Pt3Zn3AlPb [Amm2]
functional: DFT-LDA
remark: doubtful: it includes the strain energy of another functional's geometry
formation enthalpy: -0.2 eV/atom

La3Ni4Si4 [Immm]
functional: PET-MAD-S 1.6 (machine-learned potential)
average volume per atom: 18 Å³/atom

AlBAsSb [R3m]
functional: PET-OMAD-S (machine-learned potential)
lowest optical-branch frequency at the BZ center (negative for an imaginary mode): 73.82 cm-1

ordered Hf0.25Zr0.75O2 [P1], +3% [001] uniaxial strain
functional: MACE-MPA-0+D3(BJ) (machine-learned potential)
strain energy: 6.714 meV/atom
σ (uniaxial, tension positive): 6.441 GPa

FeMnNi [Fmm2], +1% [100] uniaxial strain
functional: MEAM (force field)
average volume per atom: 12 Å³/atom

Cu3Au-type HfRh3, biaxial ε_∥ = -1.2%, (001) plane
functional: SevenNet-l3i5 (machine-learned potential)
remark: without LO-TO splitting
highest Γ-point phonon frequency: 194 cm-1

Y2InGaSe6 [P-6m2], at 2 GPa
functional: DFT (PBEsol)
cell parameter a: 4.369 Å
unit-cell parameter c: 15.79 Å
D_calc: 5.320 g/cm^3
⟨d_NN⟩: 2.621 Å
shortest center-to-vertex distance in the Ga coordination polyhedron: 2.507 Å
d_max from Ga to its first coordination shell: 2.522 Å

GaTaCl8 [P2]
functional: PET-OMat-S+D3(BJ) (machine-learned potential)
average volume per atom: 28 Å³/atom

In4GaAl2P7 [R3m], at 0.5 GPa
functional: DFT (PBE)
electron band mass: 0.11 m_e

Pb2ZnTe3 [P-3m1]
functional: SevenNet-0 (machine-learned potential)
elastic stiffness constant C11: 44.84 GPa
elastic stiffness constant C12: 49.75 GPa
elastic stiffness constant C13: 34.64 GPa
elastic stiffness constant C33: 64.54 GPa
elastic stiffness constant C44: 12.55 GPa

thortveitite-type In2Ge2O7 [C2/m]
functional: HSE06@PBE
theoretical E_g^dir: 3.440 eV
measured: band gap 4.43 eV

Hf3Si3N8 [C2], at 10 GPa
functional: DFT (PBEsol)
average volume per atom: 11 Å³/atom

SnGeSi4O12 [C2], biaxial ε_∥ = -1.6%, (001) plane
functional: DFT (PBEsol)
electron band mass: 0.73 m_e

ordered CdSe0.5Te0.5 [R3m]
functional: DFT (PBEsol)
D_calc: 5.802 g/cm^3
⟨d_NN⟩: 2.673 Å
cell parameter a: 4.436 Å
unit-cell parameter c: 21.73 Å
mean bond length between the Cd site and its 4 nearest neighbours: 2.719 Å

Ca2FeAl2O6 [P1]
functional: PBE+U
average volume per atom: 13 Å³/atom

Be2Ir4GaAl [R-3m], biaxial ε_∥ = -0.8%, (0001) plane
functional: r2SCAN meta-GGA
theoretical electronic band gap: 0.0 eV